[optB86b-vdW] bilayer of α-In2Se3 (fourfold side up) on α-In2Se3 (fourfold side down) sliding from AbBcA BcAaB to AbBcA CaBbC stacking, registry given bottom first, anions in caps (remark: not checked against measurements; sensitive to the choice of valence shells; a change to the β form may be easier than sliding): sliding barrier (out of AbBcA BcAaB stacking) = 34.47 meV per unit cell, sliding barrier per area (out of AbBcA BcAaB stacking) = 2.430 meV/Å², sliding barrier (out of AbBcA CaBbC stacking) = 15.69 meV per unit cell